Calculated properties

r2SCAN meta-GGA run on Ag2ZnSiS4 in I-4 finished: enthalpy of formation = -0.63 eV/atom